{"formula": "Mg2SSe", "sg": "P-4m2, #115", "case": "+3.6% biaxial strain parallel to (001)", "xc": "PBE", "remark": "without LO-TO splitting", "highest phonon wavenumber at q = 0 (without LO–TO splitting) [cm^-1]": 303}
{"formula": "TiZrCu", "sg": "I4mm, #107", "xc": "PBEsol", "N(E) within ~0.2 eV of E_F [states/eV per atom]": 0.597, "mean Fermi speed [10⁵ m/s]": 3.512}
{"formula": "AgScO2", "sg": "P3m1, #156", "xc": "r²SCAN", "remark": "without LO-TO splitting", "highest phonon wavenumber at q = 0 (without LO–TO splitting) [cm^-1]": 731}
{"formula": "TiTaTe4", "sg": "P-3m1, #164", "xc": "PBE+D3(BJ)", "unit-cell parameter a [angstrom]": 3.664, "c lattice constant [angstrom]": 12.96, "theoretical density [g/cm3]": 8.151, "nearest-neighbor distance averaged over all atoms [angstrom]": 2.764, "shortest Te nearest-neighbour distance [angstrom]": 2.739, "first-shell Te bond distance (max.) [angstrom]": 2.788}